First-principles data

LAK on r2SCAN geometries gives an O atom (bonded to 1 In and 2 Ga; 2.95 Å from the defect) at an O vacancy holding one H (charge -1; as H on metal; the missing O was bonded to 2 In, 1 Ga and 1 Zn; nearest metals Ga at 1.8 Å, In at 1.9 Å, Zn at 2.6 Å, In at 3.0 Å and Ga at 3.6 Å) in amorphous 1:3:2 indium-gallium-zinc oxide (remark: such values missed their lab check; a learned potential made the glass; it may ionize in a larger cell; metals trap two of the electrons, and in HSE06 such forms are almost never as stable as charge +1) a ¹⁷O quadrupolar coupling constant C_Q of 4.19 MHz.
HSE06 on r2SCAN geometries predicts that an O atom (of a hydroxyl; neighbours In at 2.12 Å (which has 6 O), In at 2.12 Å (6 O); H at 0.963 Å; 0.96 Å from the defect) at an O vacancy holding two H (charge +2; as one H on metal and a hydroxyl; the missing O was bonded to 2 Ga and 1 Zn; nearest metals Ga at 1.8 Å, Ga at 1.9 Å, Zn at 2.5 Å, Zn at 3.9 Å and Ga at 3.9 Å) in amorphous InGaZnO4 (remark: such values missed their lab check; a learned potential made the glass; the sign means little, as η is near 1) has a ¹⁷O quadrupolar coupling constant C_Q of -7.41 MHz and a η (EFG) of 0.94.
r2SCAN meta-GGA predicts that an O atom (bonded to 2 In and 1 Ga at 1.85 to 2.22 Å) in amorphous indium gallium oxide with an atomic In:Ga ratio of 3:1 (defect-free, melt-quenched sample 2) (remark: such values missed their lab check; a learned potential made the glass) has a ¹⁷O quadrupolar coupling constant C_Q of -4.70 MHz and a η (EFG) of 0.47.
r2SCAN meta-GGA predicts that an O atom (bonded to 3 In and 1 Ga; 3.22 Å from the defect) at an O vacancy (charge 0; the missing O was bonded to 3 In; nearest metals In at 1.7 Å, In at 1.9 Å, In at 2.6 Å, Ga at 3.4 Å and Ga at 3.5 Å) in amorphous indium gallium oxide with an atomic In:Ga ratio of 1:1 (remark: such values missed their lab check; a learned potential made the glass) has a ¹⁷O quadrupolar coupling constant C_Q of 0.99 MHz and a η (EFG) of 0.87.
LAK on r2SCAN geometries predicts that an O atom (bonded to 3 In at 2.09 to 2.12 Å) in amorphous In-Ga-Zn oxide (In:Ga:Zn = 2:1:1) (defect-free, quenched sample 3) (remark: such values missed their lab check; a learned potential made the glass) has a ¹⁷O quadrupolar coupling constant C_Q of 4.18 MHz.
r2SCAN meta-GGA gives an O atom (neighbours Zn at 1.95 Å (which has 4 O), Zn at 1.96 Å (5 O), In at 2.13 Å (5 O); 2.34 Å from the defect) at interstitial H (charge -1; as H on metal; nearest metals Zn at 1.7 Å, Zn at 1.8 Å, Zn at 2.2 Å, Zn at 2.7 Å and Zn at 2.9 Å) in amorphous 1:1:4 indium-gallium-zinc oxide (remark: such values missed their lab check; a learned potential made the glass; usually not the lowest form at this charge) a ¹⁷O quadrupolar coupling constant C_Q of 2.49 MHz and a η (EFG) of 0.44.
LAK on r2SCAN geometries gives an O atom (bonded to 2 In and 1 Zn; to 2 In and 2 Zn without the defect; 2.21 Å from the defect) at interstitial H (charge +1; as a hydroxyl; nearest metals Zn at 2.3 Å, Zn at 2.5 Å, Zn at 2.5 Å, In at 2.6 Å and In at 2.7 Å) in amorphous 3:1:2 indium-gallium-zinc oxide (remark: such values missed their lab check; a learned potential made the glass) a ¹⁷O quadrupolar coupling constant C_Q of 3.87 MHz.
r2SCAN meta-GGA gives an O atom (of a hydroxyl; neighbours Zn at 1.93 Å (which has 4 O), Zn at 2.02 Å (5 O), Zn at 2.38 Å (5 O); H at 0.971 Å; 0.97 Å from the defect) at interstitial H (charge -1; as a hydroxyl; nearest metals Zn at 2.4 Å, Zn at 2.4 Å, Ga at 2.5 Å, Zn at 2.6 Å and Ga at 2.8 Å) in amorphous 4:2:3 indium-gallium-zinc oxide (remark: such values missed their lab check; a learned potential made the glass; it may ionize in a larger cell; metals trap two of the electrons, and in HSE06 such forms are almost never as stable as charge +1) a ¹⁷O quadrupolar coupling constant C_Q of -5.70 MHz and a η (EFG) of 0.45.
r2SCAN meta-GGA predicts that an O atom (bonded to 2 In and 1 Zn; 3.32 Å from the defect) at an O vacancy holding one H (charge -1; as H on metal; the missing O was bonded to 3 In; nearest metals In at 2.0 Å, In at 2.0 Å, In at 2.2 Å, In at 3.3 Å and In at 3.8 Å) in amorphous In-Zn oxide (In:Zn = 2:1) (remark: such values missed their lab check; a learned potential made the glass; the structure isn't a minimum in HSE06; it may ionize in a larger cell; metals trap two of the electrons, and in HSE06 such forms are almost never as stable as charge +1; includes a lasting rearrangement of the glass) has a ¹⁷O quadrupolar coupling constant C_Q of 4.00 MHz and a η (EFG) of 0.52.
LAK on r2SCAN geometries gives an O atom (bonded to 2 In, 1 Ga and 1 Zn; 2.53 Å from the defect) at an O vacancy holding one H (charge +1; as H on metal; the missing O was bonded to 3 In and 1 Ga; nearest metals In at 2.2 Å, In at 2.2 Å, In at 2.3 Å, Ga at 2.4 Å and In at 3.1 Å) in amorphous In-Ga-Zn oxide (In:Ga:Zn = 4:1:1) (remark: such values missed their lab check; a learned potential made the glass) a ¹⁷O quadrupolar coupling constant C_Q of 4.26 MHz.
LAK on r2SCAN geometries gives an O atom (bonded to 1 Ga and 3 Zn; 3.94 Å from the defect) at an O vacancy holding one H (charge +1; as H on metal; the missing O was bonded to 2 Ga and 1 Zn; nearest metals Ga at 1.8 Å, Zn at 1.9 Å, Zn at 2.5 Å, Ga at 3.2 Å and Zn at 3.6 Å) in amorphous Ga-Zn oxide (Ga:Zn = 1:2) (remark: such values missed their lab check; a learned potential made the glass; includes a lasting rearrangement of the glass) a ¹⁷O quadrupolar coupling constant C_Q of -0.88 MHz.
HSE06 on r2SCAN geometries gives an O atom (bonded to 3 In; to 4 In without the defect; 1.36 Å from the defect) at interstitial H (charge +1; as a hydroxyl; nearest metals In at 2.6 Å, In at 2.6 Å, In at 2.7 Å, In at 2.8 Å and In at 2.8 Å) in amorphous In-Zn oxide (In:Zn = 1:1) (remark: such values missed their lab check; a learned potential made the glass; includes a lasting rearrangement of the glass) a ¹⁷O quadrupolar coupling constant C_Q of -3.75 MHz.
LAK on r2SCAN geometries gives an O atom (bonded to 3 Ga; 3.31 Å from the defect) at an O vacancy holding one H (charge +1; as H on metal; the missing O was bonded to 3 Ga; nearest metals Ga at 1.8 Å, Ga at 2.0 Å, Ga at 2.9 Å, Ga at 3.0 Å and Ga at 3.4 Å) in am-Ga2O3 (remark: such values missed their lab check; a learned potential made the glass) a ¹⁷O quadrupolar coupling constant C_Q of 5.41 MHz.
r2SCAN meta-GGA gives an O atom (bonded to 3 Ga at 1.85 to 2.02 Å) in amorphous 2:2:1 indium-gallium-zinc oxide (defect-free, melt-quenched sample 5) (remark: such values missed their lab check; a learned potential made the glass) a ¹⁷O quadrupolar coupling constant C_Q of 4.13 MHz and a η (EFG) of 0.49.
HSE06 on r2SCAN geometries predicts that an O atom (bonded to 1 Ga and 3 Zn; 3.74 Å from the defect) at an O vacancy holding one H (charge +1; as H on metal; the missing O was bonded to 1 In, 1 Ga and 2 Zn; nearest metals Zn at 1.6 Å, In at 2.0 Å, Ga at 2.5 Å, Zn at 3.1 Å and Zn at 3.3 Å) in amorphous 1:1:2 indium-gallium-zinc oxide (remark: such values missed their lab check; a learned potential made the glass; includes a lasting rearrangement of the glass) has a ¹⁷O quadrupolar coupling constant C_Q of -4.36 MHz.
LAK on r2SCAN geometries predicts that an O atom (bonded to 4 In at 2.09 to 2.23 Å) in am-In2O3 (defect-free, melt-quenched sample 4) (remark: such values missed their lab check; a learned potential made the glass; the sign means little, as η is near 1) has a ¹⁷O quadrupolar coupling constant C_Q of -0.82 MHz.
r2SCAN meta-GGA gives an O atom (bonded to 1 In and 3 Zn at 1.93 to 2.09 Å) in amorphous In-Zn oxide (In:Zn = 1:3) (defect-free, quenched sample 1) (remark: such values missed their lab check; a learned potential made the glass) a ¹⁷O quadrupolar coupling constant C_Q of -2.17 MHz and a η (EFG) of 0.64.
r2SCAN meta-GGA predicts that an O atom (bonded to 1 In and 3 Zn; to 1 In and 2 Zn without the defect; 2.84 Å from the defect) at interstitial H (charge -1; as a hydroxyl; nearest metals Zn at 2.5 Å, Zn at 2.6 Å, In at 2.7 Å, Ga at 3.0 Å and Zn at 3.0 Å) in amorphous 1:3:6 indium-gallium-zinc oxide (remark: such values missed their lab check; a learned potential made the glass; it may ionize in a larger cell; metals trap two of the electrons, and in HSE06 such forms are almost never as stable as charge +1; includes a lasting rearrangement of the glass) has a ¹⁷O quadrupolar coupling constant C_Q of 4.42 MHz and a η (EFG) of 0.40.
HSE06 on r2SCAN geometries gives an O atom (bonded to 3 In; 2.65 Å from the defect) at an O vacancy (charge +2; the missing O was bonded to 1 Ga and 2 Zn; nearest metals Zn at 2.4 Å, Zn at 2.5 Å, Ga at 2.7 Å, In at 2.9 Å and Ga at 3.4 Å) in amorphous 5:1:3 indium-gallium-zinc oxide (remark: such values missed their lab check; a learned potential made the glass) a ¹⁷O quadrupolar coupling constant C_Q of 5.47 MHz.
r2SCAN meta-GGA predicts that an O atom (bonded to 2 In and 2 Zn; 3.91 Å from the defect) at an O vacancy (charge 0; the missing O was bonded to 1 In and 3 Zn; nearest metals In at 1.3 Å, Zn at 1.7 Å, Zn at 2.4 Å, Zn at 2.6 Å and Zn at 3.5 Å) in amorphous In-Zn oxide (In:Zn = 1:2) (remark: such values missed their lab check; a learned potential made the glass) has a ¹⁷O quadrupolar coupling constant C_Q of 3.65 MHz and a η (EFG) of 0.40.
r2SCAN meta-GGA predicts that an O atom (bonded to 3 Ga; 2.86 Å from the defect) at interstitial H (charge -1; as a hydroxyl; nearest metals Ga at 2.3 Å, Zn at 2.8 Å, Ga at 3.0 Å, Ga at 3.1 Å and Ga at 3.1 Å) in amorphous gallium zinc oxide with an atomic Ga:Zn ratio of 5:1 (remark: such values missed their lab check; a learned potential made the glass; metals trap two of the electrons, and in HSE06 such forms are almost never as stable as charge +1) has a ¹⁷O quadrupolar coupling constant C_Q of -5.19 MHz and a η (EFG) of 0.73.
LAK on r2SCAN geometries predicts that an O atom (bonded to 1 In, 1 Ga and 1 Zn; to 2 In, 1 Ga and 1 Zn without the defect; 2.57 Å from the defect) at an O vacancy holding one H (charge -1; as H on metal; the missing O was bonded to 1 In, 1 Ga and 1 Zn; nearest metals Ga at 1.8 Å, Zn at 2.0 Å, In at 2.5 Å, Zn at 3.0 Å and Zn at 3.3 Å) in amorphous 2:1:2 indium-gallium-zinc oxide (remark: such values missed their lab check; a learned potential made the glass; it may ionize in a larger cell; metals trap two of the electrons, and in HSE06 such forms are almost never as stable as charge +1; includes a lasting rearrangement of the glass) has a ¹⁷O quadrupolar coupling constant C_Q of 4.58 MHz.
LAK on r2SCAN geometries gives an O atom (bonded to 3 In and 1 Ga at 1.85 to 2.53 Å) in amorphous In-Ga-Zn oxide (In:Ga:Zn = 1:2:1) (defect-free, quenched sample 2) (remark: such values missed their lab check; a learned potential made the glass; the sign means little, as η is near 1) a ¹⁷O quadrupolar coupling constant C_Q of 3.63 MHz.
HSE06 on r2SCAN geometries predicts that an O atom (bonded to 4 In; 3.32 Å from the defect) at interstitial H (charge +1; as a hydroxyl; nearest metals In at 2.5 Å, In at 2.6 Å, In at 2.8 Å, In at 2.9 Å and In at 2.9 Å) in amorphous 10:1:1 indium-gallium-zinc oxide (remark: such values missed their lab check; a learned potential made the glass; the structure isn't a minimum in HSE06; includes a lasting rearrangement of the glass) has a ¹⁷O quadrupolar coupling constant C_Q of -2.93 MHz.